Calculated properties

compound	symmetry	system	method	remark	result
Mg2CuGa3	Pmm2	-	WC	-	electronic density of states near the Fermi level (within about 0.2 eV) 0.330 states/eV per atom
MgSc2C	R-3m	-	vdW-DF	-	electronic density of states near the Fermi level (within about 0.2 eV) 0.788 states/eV per atom; average band velocity magnitude at EF 2.374 10⁵ m/s
Zr4GeC2As	P-6m2	-	r²SCAN	-	electronic density of states near the Fermi level (within about 0.2 eV) 0.355 states/eV per atom
Pd2CuSn4	R-3m	-	r²SCAN	-	electronic density of states near the Fermi level (within about 0.2 eV) 0.351 states/eV per atom
TaNbV4	F-43m	on the lattice of ZrNbV4	r2SCAN+SOC	-	electronic density of states near the Fermi level (within about 0.2 eV) 1.617 states/eV per atom
HfNiCuIn	F-43m	-	GGA-PBEsol	-	electronic density of states near the Fermi level (within about 0.2 eV) 0.416 states/eV per atom; average band velocity magnitude at EF 4.401 10⁵ m/s; modulus of rigidity (Hill average) 58.96 GPa; Young's modulus (Voigt–Reuss–Hill average) 156.6 GPa; C11 195.7 GPa; C12 129.6 GPa
MgRuIrGe	F-43m	-	DFT-LDA	-	electronic density of states near the Fermi level (within about 0.2 eV) 0.400 states/eV per atom; average band velocity magnitude at EF 6.442 10⁵ m/s
Ti2ZnN	P6_3/mmc	-1.2% uniaxial strain along [1-100]	r2SCAN+rVV10	-	electronic density of states near the Fermi level (within about 0.2 eV) 0.518 states/eV per atom; total energy per atom referenced to zero strain 1.809 meV atom⁻¹; longitudinal stress in uniaxial tension (+) or compression (−) -3.441 GPa
MnPd2Ga	Fm-3m	-	DFT-LDA	-	electronic density of states near the Fermi level (within about 0.2 eV) 0.517 states/eV per atom; average band velocity magnitude at EF 5.603 10⁵ m/s; spin polarisation of the electronic states near the Fermi level -23.87 %; largest on-site spin moment 3.550 μ_B
BaAgZn2Ga	Imm2	at 2 GPa	r2SCAN+SOC	-	electronic density of states near the Fermi level (within about 0.2 eV) 0.417 states/eV per atom
AgAu5Sn2	I4/mmm	-	HSE	-	electronic density of states near the Fermi level (within about 0.2 eV) 0.319 states/eV per atom
Co4Ti3Fe	Im-3m	-	r²SCAN	-	electronic density of states near the Fermi level (within about 0.2 eV) 0.568 states/eV per atom; spin polarisation of the electronic states near the Fermi level 62.29 %; largest on-site spin moment 3.232 μ_B
VNi2Ag	P4/mmm	-	DFT-LDA	-	electronic density of states near the Fermi level (within about 0.2 eV) 0.996 states/eV per atom
Sr2RuGa	R3m	+1.5% biaxial strain in the (0001) plane	rev-vdW-DF2	-	electronic density of states near the Fermi level (within about 0.2 eV) 0.854 states/eV per atom; average band velocity magnitude at EF 3.405 10⁵ m/s; total energy per atom referenced to zero strain 4.898 meV atom⁻¹; average of the two in-plane principal stresses (tension taken as positive) 1.484 GPa
Mg5Zn	P-6m2	-	r²SCAN	-	electronic density of states near the Fermi level (within about 0.2 eV) 0.353 states/eV per atom; free-carrier plasma energy averaged over all directions 6.699 eV; Drude ħω_p (ab-plane component) 6.520 eV; c-axis unscreened plasma energy 7.045 eV; ⟨ρλ⟩ (orientational average) 12.05 10⁻¹⁶ Ω m²; basal-plane resistivity scaling figure of merit (ρ0λ) 12.46 10⁻¹⁶ Ω m²
MgLaCu	P4/nmm	-	r²SCAN	-	electronic density of states near the Fermi level (within about 0.2 eV) 0.682 states/eV per atom; free-carrier plasma energy averaged over all directions 3.725 eV; Drude ħω_p (ab-plane component) 4.192 eV; c-axis unscreened plasma energy 2.543 eV; ⟨ρλ⟩ (orientational average) 16.74 10⁻¹⁶ Ω m²; basal-plane resistivity scaling figure of merit (ρ0λ) 13.26 10⁻¹⁶ Ω m²
Ni7Cu	Fm-3m	on the lattice of Ni7Ag	GGA-PBEsol	-	electronic density of states near the Fermi level (within about 0.2 eV) 1.499 states/eV per atom; spin polarisation of the electronic states near the Fermi level -75.26 %; largest on-site spin moment 0.629 μ_B
LaZrCo2Sn2	P-3m1	on the lattice of LaZrCo2Ge2	HSE	-	electronic density of states near the Fermi level (within about 0.2 eV) 0.433 states/eV per atom
BaAgGaGe2	I-4m2	-	AM05	-	electronic density of states near the Fermi level (within about 0.2 eV) 0.304 states/eV per atom
SrNiSi	P4/nmm	+1% biaxial strain in the (001) plane, other dimensions held	r²SCAN	-	electronic density of states near the Fermi level (within about 0.2 eV) 0.598 states/eV per atom; total energy per atom referenced to zero strain 1.974 meV atom⁻¹; average of the two in-plane principal stresses (tension taken as positive) 1.069 GPa
La2GaTe	P4/mmm	-	HISS	-	electronic density of states near the Fermi level (within about 0.2 eV) 0.716 states/eV per atom; average band velocity magnitude at EF 3.670 10⁵ m/s; C11 68.44 GPa; C12 80.15 GPa; C13 14.25 GPa; C33 135.8 GPa
LaGeAl	P63/mmc	-	r²SCAN	doubtful	electronic density of states near the Fermi level (within about 0.2 eV) 0.272 states/eV per atom
Ga2Al2N3P	P3m1	-	r²SCAN	-	electronic density of states near the Fermi level (within about 0.2 eV) 0.040 states/eV per atom
RhNiHg2	P4/mmm	-	WC	-	electronic density of states near the Fermi level (within about 0.2 eV) 0.333 states/eV per atom; average band velocity magnitude at EF 5.472 10⁵ m/s